Simulation summary

## potassium lutetium bromide K3LuBr6 in R3
DFT (LDA) results
remark: doubtful
hole mass (harmonic mean over directions): 1.276 m_e

## ordered Rb0.5K0.5NaSe0.5S0.5 in Imm2
DFT-r2SCAN results
remark: doubtful
hole mass (harmonic mean over directions): 1.417 m_e

## Ga2InBAs4 in Pmm2
r2SCAN+SOC results
hole mass (harmonic mean over directions): 0.085 m_e

## gadolinium silver telluride GdAgTe2 in P-421m
DFT-HSE06 results
hole mass (harmonic mean over directions): 0.420 m_e
largest spin moment on one atom: 7.043 μB

## Pd2P4SO11 in P2
DFT-PBEsol results
hole mass (harmonic mean over directions): 5.816 m_e
shear modulus (Hill average): 18.45 GPa
Young's modulus (Hill average): 46.35 GPa
highest zone-centre vibration of the computed cell: 1166 cm⁻¹
Poisson's ratio (Hill average): 0.256
longitudinal speed of sound in a polycrystal: 4.044 km/s

## rubidium tin antimonide RbSnSb in R3m
mBJ results
hole mass (harmonic mean over directions): 0.453 m_e

## Na2TeCl4I2 in I4/m
r2SCAN-L results
remark: doubtful
hole mass (harmonic mean over directions): 0.213 m_e

## ZnMg5Te2SSe3 in P1
DFT-PBEsol results
hole mass (harmonic mean over directions): 0.509 m_e
shear modulus (Hill average): 14.79 GPa
Young's modulus (Hill average): 40.01 GPa
highest zone-centre vibration of the computed cell: 326.2 cm⁻¹
energy of mixing from Mg5ZnS3Se3 and Mg5ZnTe3Se3 in the R3 structure: -1.089 meV/atom
Poisson's ratio (Hill average): 0.352

## Sc2BaSnO6 in R3
WC results
remark: doubtful
hole mass (harmonic mean over directions): 3.134 m_e

## Cd2Zn3Te5 in I-4m2
r2SCAN+D3(BJ) results
hole mass (harmonic mean over directions): 0.230 m_e

## beryllium zinc telluride BeZnTe2 in Pmn21
WC results
hole mass (harmonic mean over directions): 0.281 m_e

## sodium strontium lanthanum selenide NaSr2LaSe4 in P2/m
DFT-PBEsol results
hole mass (harmonic mean over directions): 0.613 m_e
shear modulus (Hill average): 26.71 GPa
Young's modulus (Hill average): 66.86 GPa
Poisson's ratio (Hill average): 0.252
longitudinal speed of sound in a polycrystal: 4.119 km/s

## Pt3Ti3GeSi2 in Imm2
DFT-r2SCAN results
hole mass (harmonic mean over directions): 0.675 m_e

## Ba4CaSe5 in R-3m
optB88-vdW results
hole mass (harmonic mean over directions): 0.507 m_e
shear modulus (Hill average): 24.25 GPa
Young's modulus (Hill average): 60.47 GPa
elastic constant C11: 68.63 GPa
elastic constant C12: 21.83 GPa

## ScSi2TaO8 in I-4
r2SCAN-L results
hole mass (harmonic mean over directions): 1.577 m_e

## sodium tin hydride Na2SnH6 in Fm-3m
DFT-r2SCAN results
hole mass (harmonic mean over directions): 0.680 m_e

## magnesium cadmium zinc sulfide MgCd2Zn3S6 in Cm
DFT-r2SCAN results
hole mass (harmonic mean over directions): 0.508 m_e

## Sr2CsO6I in R-3
r2SCAN+D4 results
remark: doubtful
hole mass (harmonic mean over directions): 3.351 m_e

## B7N5P2 in I-4m2
GFN1-xTB (tight binding) results
remark: doubtful
hole mass (harmonic mean over directions): 0.528 m_e

## InPOTeSe2 in P1
DFT-r2SCAN results
hole mass (harmonic mean over directions): 1.105 m_e

## CdZnSi2Sb2P2 in C2
DFT-PBEsol results
hole mass (harmonic mean over directions): 0.155 m_e
shear modulus (Hill average): 33.75 GPa
Young's modulus (Hill average): 86.52 GPa
highest zone-centre vibration of the computed cell: 427.2 cm⁻¹
energy of mixing from CdZnSi2P4 and CdZnSi2Sb4 in the I-4 structure: 61.93 meV/atom
Poisson's ratio (Hill average): 0.282

## RbMgInF4 in I4mm
DFT-PBEsol results
hole mass (harmonic mean over directions): 1.002 m_e

## MgSiP2O8 in C2/m
DFT-PBEsol results
hole mass (harmonic mean over directions): 1.712 m_e
shear modulus (Hill average): 79.43 GPa
Young's modulus (Hill average): 188.1 GPa
Poisson's ratio (Hill average): 0.184
longitudinal speed of sound in a polycrystal: 7.844 km/s

## ordered Mg0.25Cd0.5Hg0.25Se0.25Te0.75 in Cm
mBJ results
hole mass (harmonic mean over directions): 0.379 m_e

## CaZnP in C2/m
DFT (LDA) results
hole mass (harmonic mean over directions): 1.272 m_e

## Rb2LuInI6 in Fm-3m
DFT (LDA) results
hole mass (harmonic mean over directions): 0.475 m_e

## ordered Mg0.5Cd0.25Zn0.25S in P-42m
r2SCAN+D3(BJ)-ATM results
hole mass (harmonic mean over directions): 0.559 m_e
highest zone-centre vibration of the computed cell: 355.5 cm⁻¹

## Ba3S2Se in P-3m1
DFT-r2SCAN results
hole mass (harmonic mean over directions): 0.621 m_e

## Ca2AsP7 in P1
TM results
hole mass (harmonic mean over directions): 0.596 m_e

## magnesium phosphide Mg3P2 in P-3m1
WC results
hole mass (harmonic mean over directions): 0.298 m_e

## Na3LiSn2O6 in P1
DFT (LDA) results
hole mass (harmonic mean over directions): 2.292 m_e

## TaScN2O in Fmm2
DFT-r2SCAN results
remark: doubtful
hole mass (harmonic mean over directions): 1.249 m_e